Computed values

r2SCAN meta-GGA run on Fe2PtAlC in P4/mmm, no. 123, on the lattice of Fe2NiAlC (remark: doubtful) finished: orbital magnetic moment μL of the most magnetic species = 0.013 Bohr magnetons
DFT (PBEsol) run on Sr2NF in Fd-3m (remark: doubtful) finished: mh* (harmonic average over directions) = 5.282 m₀
vdW-DF run on ZrPd2O6 in P-31m, no. 162 finished: B0 = 176 GPa
r²SCAN+rVV10 run on TiPdTe4 in Cm finished: heat of formation = -0.54 eV per atom
r2SCAN meta-GGA run on HfMoSn2S8 in C2/m, no. 12 finished: heat of formation = -0.78 eV per atom
r2SCAN meta-GGA run on CoRu5Sn6 in C2/m, no. 12, -2.4% biaxial strain in the (001) plane (remark: doubtful) finished: E(ε) − E(0) = 14.57 meV atom⁻¹, mean in-plane normal stress in the tension-positive convention = -4.410 GPa
r²SCAN+D3(BJ) run on CdGa4P4Se in Cm, no. 8 (remark: doubtful: it includes the strain energy of another functional's geometry) finished: heat of formation = -0.51 eV per atom
PBEsol+DMFT run on CrTiF5 in Immm, no. 71 finished: largest lasting magnetic moment of any d shell in the paramagnetic regime = 3.946 Bohr magnetons, max. instantaneous d moment = 3.968 Bohr magnetons
r2SCAN meta-GGA run on Mg2GaSbN4 in Pmc21, no. 26 (remark: doubtful) finished: mh* (harmonic average over directions) = 1.503 m₀
HSE06 hybrid DFT run on Mg2Co2Si in P4/mbm, no. 127, on the lattice of Mg2Co2Ge finished: electronic DOS in a window of about ±0.2 eV centered on the Fermi energy = 0.400 states/eV per atom
SevenNet-0 (machine-learned potential) run on LaNi3PtAl6 in Amm2, no. 38 finished: GH = 35.48 GPa, Hill Young's modulus EH = 97.55 GPa, ν (Hill average) = 0.375, longitudinal wave velocity of the polycrystalline aggregate = 5.248 km/s, transverse sound velocity vt of the polycrystalline aggregate = 2.350 km/s, Debye characteristic temperature from elastic data = 314.6 K
DFT (PBEsol) run on Hg2ZnSb2 in P3m1, no. 156, +1% biaxial strain in the (0001) plane finished: cell volume per atom = 25.3 Å^3/atom
PBEsol+D3 run on ordered NaBr0.5I0.5 in P4/mmm, no. 123 finished: transverse sound velocity vt of the polycrystalline aggregate = 1.786 km/s, Debye characteristic temperature from elastic data = 193.6 K
DFT-LDA run on CrCoFe6 in I4/mmm, no. 139 (remark: doubtful) finished: electronic DOS in a window of about ±0.2 eV centered on the Fermi energy = 0.984 states/eV per atom, spin polarisation near the Fermi level = -33.60 %, GH = 102.1 GPa, Hill Young's modulus EH = 269.7 GPa, largest single-site spin moment (m_max) = 2.276 Bohr magnetons, MAE (positive for easy axis) = -0.003 meV atom⁻¹
DFT-LDA run on Na6CdSn2 in C2/m, no. 12, at 2 GPa finished: cell volume per atom = 24.4 Å^3/atom
r²SCAN+rVV10 run on Nb2Rh2GaBi in I-42d, no. 122 (remark: doubtful) finished: CBM effective mass = 0.24 m₀